Crystal; Symmetry; Theory; Result
KAuZrS3; P21/m, monoclinic; DFT (r2SCAN); "electron DOS effective mass 1.5 mₑ; effective DOS Nc (T = 300 K) 4.5e+19 per cm³; energy separation to the next conduction band 0.10 eV; mh 0.87 mₑ; hole DOS effective mass 1.6 mₑ; hole effective density of states (Nv) at 300 K 4.9e+19 per cm³"
CsMoF4; P21/c, monoclinic; r2SCAN+U; "shortest Mo–F distance 2.03 Å; shortest Cs–F distance 3.00 Å"